r2SCAN molecular dynamics run on (0001) face of graphite, one impact of a neutral 14 eV Ar atom, θ_i = 45° from the normal, impact parameters b_1 = 1.90 Å and b_2 = 1.47 Å (both top-layer C), T_s = 0 K (remark: one trajectory, not a mean) finished: greatest depth of the Ar (below the host's highest atom, negative above it) = -1.61 Å, closest approach of the projectile to any C atom = 2.08 Å, greatest recoil energy of any of the slab's C atoms = 1.32 eV
r2SCAN molecular dynamics run on Si(100)-(2×1), with one Br on each dimer atom, one impact of a neutral 25 eV Ar atom, incident along the normal, aimed at a point 0.1 Å from the highest Si atom, on a line that passes 0.77 Å from Br 2.1 Å above the top and 0.10 Å from Si at the top, slab at 0 K (remark: one trajectory, not a mean) finished: greatest depth of the Ar (below the host's highest atom, negative above it) = -3.12 Å, closest approach of the projectile to any Br atom = 1.66 Å, closest approach of the projectile to any Si atom = 3.28 Å, greatest recoil energy of any of the slab's Si atoms = 1.33 eV, greatest recoil energy of any of the slab's Br atoms = 13.14 eV